Simulation summary

compound, symmetry, method, remark, result
boron antimonide, P4₂/mnm, TASK, -, calculated minimum direct band gap 1.123 eV
LiHg2AlSe4, I-4, GGA-PBEsol, without LO-TO splitting, maximum zone-center phonon frequency (no LO-TO splitting) 365 cm^-1
TlCdInBr₆, P312, r²SCAN, -, atomic volume 35.0 Å³ per atom
ZrAg₅Sb, P4/mmm, r2SCAN+SOC, -, formation energy per atom 0.18 eV per atom